Sr_Y in hexagonal YH3O3 (substitution level 1/4) was studied in r²SCAN, where its net spin moment of the cell equals 0.916 μB and its largest spin moment on one atom equals 0.086 μB. Within rev-vdW-DF2, monoclinic ordered Hf0.5Zr0.5Cl2Br2 (No. 3) is found to have a shear modulus (Hill average) of 5.28 GPa, a Young's modulus (Hill average) of 13.89 GPa, a highest zone-centre vibration of the computed cell of 302.2 cm⁻¹, an energy of mixing from HfCl2Br2 and ZrCl2Br2 in the P2/c structure of -0.159 meV/atom and a Poisson's ratio (Hill average) of 0.316. cubic ordered Hf0.5Zr0.5V2 (No. 216) was studied in GGA-PBEsol, where its density of states within about 0.4 eV of the Fermi level equals 1.859 states/eV per atom. N_O (next to 1 Be) in monoclinic K2BeO2 (No. 14) (substitution level 1/16) was studied in HSE, where its calculated gap between filled and empty levels equals 2.870 eV, its net spin moment of the cell equals 1 μB and its largest spin moment on one atom equals 0.565 μB. tetragonal Re8CrFeSi6 (No. 121) was studied in LDA (remark: doubtful: it includes the strain energy of another functional's geometry), where its formation energy equals -0.17 eV/atom. Within MACE-MPA-0 (machine-learned potential), In_i^{0} in rhombohedral ordered In0.25Al0.75As0.75Sb0.25 (No. 160) (32-atom host supercell, chemical potentials taken from the elemental phases) is found to have a formation energy of 2.44 eV. Nb3B4 (C2/m) was studied in optB88-vdW, where its density of states within about 0.4 eV of the Fermi level equals 0.304 states/eV per atom. RbCaH3 (Pm-3m) was studied in DSH, where its calculated widest gap near the Fermi level equals 6.214 eV and its calculated gap between filled and empty levels equals 6.214 eV. Within GGA-PBEsol, the (11-20) surface of rhombohedral FrLuSe2 (No. 166) (4.1 Å thick) is found to have an ionization energy of 4.91 eV. orthorhombic TiIrP (No. 62) was studied in BLYP, where its density of states within about 0.4 eV of the Fermi level equals 0.405 states/eV per atom. Within LDA, a two-dimensional (2D) nanosheet of monoclinic Sn2TeSe6 (No. 12) (2 monolayers) is found to have an ionization energy of 5.74 eV. Cd substituting for Zn (next to 4 Au and 4 Zn) in ZrAuZn2 (F-43m) (1 in 16) was studied in r²SCAN, where its lattice constant a equals 6.492 Å, its mean distance from the doped site to its 8 nearest neighbours equals 2.864 Å and its change in volume per atom equals 1.038 %.